Simulation summary

We ran r2SCAN with spin–orbit coupling on orthorhombic MoFeB [Pnma] and found that its magnetic anisotropy constant is 0.15 MJ/m³ and its magnetic anisotropy energy is 0.029 meV per magnetic atom.
When Cu in an interstitial position (Cu_{i}) in alpha-Li2O is calculated with r2SCAN with HSE06 band edges (remark: further charges may be stable), the transition level above valence band (+2/+1) is 1.18 eV.
We ran r2SCAN on BaPtAuIn [R3m] and found that its field gradient Vzz (Au) is 26.5 ×10²¹ V/m², its field gradient's asymmetry (Au) is 0.00, its quadrupole coupling size (Au) is 351 MHz and its highest NQR line (Au) is 176 MHz.
We ran r2SCAN+rVV10 on monoclinic AgCuGa2Te2Se2 [C2] and found that its rms displacement along one axis at 0 K (Ag) is 0.052 Å, its rms displacement along one axis at 0 K (Cu) is 0.055 Å, its rms displacement along one axis at 0 K (Ga) is 0.046 Å, its rms displacement along one axis at 0 K (Te) is 0.040 Å and its rms displacement along one axis at 0 K (Se) is 0.044 Å.
When hexagonal Y3RhIr2Sn3 [P-62m] is calculated with r2SCAN, the quadrupole coupling size (Ir) is 883 MHz and the highest NQR line (Ir) is 442 MHz.
We ran r2SCAN+rVV10 on 3R graphite (C) (at T = 600 K) and found that its median speed (heat carriers along the best direction) is 10 km/s and its median lifetime (heat carriers along the best direction) is 3.4 ps.
We ran r2SCAN+rVV10 with HSE06 band edges on cubic PbS(110) covered by orthorhombic AlInN2(100) [wurtzite (11-20)] (remark: this method missed its lab check) and found that its conduction offset (film less substrate) is 0.74 eV.
We ran r2SCAN with spin–orbit coupling on hexagonal MnCuGa [P63/mmc] and found that its magnetic anisotropy constant is 0.46 MJ/m³ and its magnetic anisotropy energy is 0.12 meV per magnetic atom.
When the 193Ir nuclear gamma resonance (NGR) spectrum of orthorhombic Lu3Ir [Pnma] is calculated with r2SCAN, the quadrupole splitting (Ir) is 2.78 mm/s, the field gradient Vzz (Ir) is 17.3 ×10²¹ V/m² and the field gradient's asymmetry (Ir) is 0.50.
When hexagonal Ti6MnBi2 [P-62m] is calculated with r2SCAN with spin–orbit coupling, the orbital moments (spins along c, Mn) is 0.005 μB and the orbital moments (spins along b, Mn) is 0.003 μB.
We ran r2SCAN on rhombohedral Pd3PtCu3 [R-3] and found that its field gradient Vzz (Pt) is -1.87 ×10²¹ V/m² and its field gradient's asymmetry (Pt) is 0.00.
We ran r2SCAN with HSE06 band edges on Ba on Mg's site in Ba2Mg3F10 [C2/m] (site 4i at 0.43 0 0.55, in the growth that favours it most) and found that its formation energy with Fermi level at valence band top (charge +1) is -0.59 eV and its formation energy with Fermi level at valence band top (charge 0) is 2.15 eV.
When tetragonal TbTiGe [I4/mmm] is calculated with PBEsol, the plasma energy (carriers by spin, majority) is 2.4 eV, the states at Fermi level (carriers by spin, majority) is 0.40 per eV per atom, the electron phonon coupling lambda (carriers by spin, majority) is 0.53, the transport electron phonon coupling (carriers by spin, majority) is 0.54, the plasma energy (carriers by spin, minority) is 1.8 eV and the states at Fermi level (carriers by spin, minority) is 0.65 per eV per atom.
We ran HSE06 on a chemically disordered alloy of CdSn0.733Si0.267P2 [I-42d] and found that its calculated gap bowing is 0.63 eV.
We ran r2SCAN on triclinic PdSi4P4 [P1] and found that its rms displacement at 298 K (Pd, a) is 0.082 Å, its rms displacement at 298 K (Pd, b) is 0.087 Å, its rms displacement at 298 K (Pd, c) is 0.069 Å, its rms displacement at 298 K (Si, a) is 0.080 Å, its rms displacement at 298 K (Si, b) is 0.077 Å and its rms displacement at 298 K (Si, c) is 0.078 Å.
When the N–vacancy complex (NO–VO) in rhombohedral perovskite LaAlO3 is calculated with HSE06 (remark: N_O–v_O(+5) may not be converged), the transition level above valence band (+5/+3) is 0.95 eV and the transition level below conduction band (+5/+3) is 4.52 eV.
When p-type carriers in gamma-In2Se3 is calculated with HSE06 with spin–orbit coupling, the Seebeck coefficient at 300 K (doping 1e+18 per cm³) is 541 μV/K, the Seebeck coefficient at 300 K (doping 1e+19 per cm³) is 347 μV/K, the Seebeck coefficient at 300 K (doping 1e+20 per cm³) is 177 μV/K and the Seebeck coefficient at 300 K (doping 1e+21 per cm³) is 60 μV/K.
When Y on Ba's site in BaLa2O4 [Pnma] (in the growth that favours it most) is calculated with r2SCAN with HSE06 band edges (remark: further charges may be stable), the formation energy with Fermi level at valence band top (charge +1) is -2.18 eV and the formation energy with Fermi level at valence band top (charge -1) is 6.90 eV.
When Ti3O3N2 [Cm] is calculated with r2SCAN, the electron polaron mass is 3.0 m_e and the hole polaron mass is 2.5 m_e.
We ran DD-RSH-CAM on P on S's site in marcasite FeS2 [Pnnm] and found that its transition level above valence band (0/-1) is 1.39 eV and its transition level below conduction band (0/-1) is 0.78 eV.
When monoclinic Li2AgNpSe4 [P2/m] is calculated with r2SCAN, the plasma frequency is 1.68 eV, the rms Fermi velocity is 2.58 ×10⁵ m/s, the resistivity times mean free path is 47.5 ×10⁻¹⁶ Ω m², the lowest plasma frequency is 1.35 eV, the highest plasma frequency is 2.11 eV and the resistivity times mean free path along best axis is 31.9 ×10⁻¹⁶ Ω m².
We ran r2SCAN+rVV10 on CaBiF6 [C2/m] and found that its net moment is 0.00 μB/atom.
We ran r2SCAN on orthorhombic Ta4Mo3Pt [Pmmm] and found that its field gradient Vzz (Pt) is 21.7 ×10²¹ V/m² and its field gradient's asymmetry (Pt) is 0.26.
We ran r2SCAN with spin–orbit coupling on PbVO(PO4) [P-1] and found that its magnetic anisotropy constant is 0.093 MJ/m³ and its magnetic anisotropy energy is 0.060 meV per magnetic atom.
When Sr6ZnTc2O12 [C2/m] is calculated with r2SCAN shifted to the HSE06 gap, the direct absorption at 589 nm is 38 per μm.
When rhombohedral Y2Ni15Ga2 [R-3m] is calculated with r2SCAN with spin–orbit coupling, the orbital moments (spins along c, Y) is -0.005 μB and the orbital moments (spins along a, Y) is -0.005 μB.
When monoclinic Rb8I4Br3 [C2/m] is calculated with r2SCAN+rVV10, the energy of formation is -1.67 eV/atom.
We ran r2SCAN with hybrid band edges on amorphous Al0.7Si0.3O0.37N0.86 on 4H-SiC (remark: a learned potential made the glass; this method missed its lab check) and found that its hole barrier is 0.596 eV.
We ran HSE06 on the Hf–vacancy complex (HfGa–VO) in β-Ga2O3 [C2/m] (remark: shallow levels aren't counted) and found that its lowest stable charge is 1 e.
We ran r2SCAN on tetragonal LaIrPdGa2 [P4/nmm] and found that its field gradient Vzz (Ir) is -8.02 ×10²¹ V/m² and its field gradient's asymmetry (Ir) is 0.00.
When YBiFe2O6 [R3] is calculated with r2SCAN with spin–orbit coupling, the magnetic anisotropy constant is -0.15 MJ/m³ and the magnetic anisotropy energy is -0.058 meV per magnetic atom.
When monoclinic RbWO(P2O7) [P21/c] (at T = 300 K) is calculated with r2SCAN+U, the median free path (heat carriers) is 4.6 nm and the median lifetime (heat carriers) is 3.5 ps.